## Cu1 La1 Pd1 Si2 in I$\bar{4}$m2
r2SCAN meta-GGA results
principal plasma energy ratio ħω_p,mid/ħω_p,max: 0.80
solar absorptance of a flat surface: 45 %
T$_{vis}$ (daylight, 200 nm thick film): 0.00 %
−ε$_1$/ε$_2$ at 555 nm: 0.00
spectral reflectance at 555 nm: 43 %
reflectance difference between polarizations at 555 nm: 2 points

## Ta3O7F in Cmm2, temperature: 300
r2SCAN meta-GGA results
lattice thermal conductivity κ$_L$ in the c direction at room temperature from the phonon BTE with the r2SCAN functional: 12.73 W/mK

## In3 Sb1 Se6 in P$\bar{1}$
r²SCAN+rVV10 results
net magnetic moment μ: 0.00 μB/atom

## Al3 La4 O10 in I4/mmm
r²SCAN+rVV10 results
width of the transparency window above the lowest plasmon: 0.11 eV
hyperbolic window width ΔE: 0.37 eV
chroma C*: 7
CIELAB L*: 38.7
a* (+ red, − green): 3
CIELAB yellow-blue coordinate b*: -6

## Ca3MgSe4 in P4/mmm
r²SCAN+rVV10 results
calculated energy band gap: 2.44 eV

## Ca1 Pb1 Te2 in I4$_1$/amd
r²SCAN+rVV10 results
rigidity modulus: 25 GPa
Young's modulus: 64 GPa

## Al8SiO14 in Pmc21, (110) surface
r2SCAN meta-GGA results
surface energy σ: 1.97 J/m²

## zinc-blende magnesium telluride
r²SCAN with the gap of HSE06, with independent particles results
max. principal optical refractive index extrapolated to zero photon energy: 2.27
Wemple–DiDomenico oscillator energy: 5.8 eV

## Ga1 Mn2 O6 Pa1 in R3
derived from displacements and Berry phases for the dielectric response (r²SCAN) results
mean polar phonon frequency: 224 cm^-1

## ScTi2N2 in C2/m, (20-1) surface
r2SCAN meta-GGA results
vacuum work function: 3.15 eV

## Ba2SiSe4 in P21/m
r2SCAN meta-GGA results
formation enthalpy: -1.71 eV/atom

## Ag2 Sb1 Te1 in P$\bar{6}$m2
r²SCAN+rVV10 results
rigidity modulus: 17 GPa
Young's modulus: 47 GPa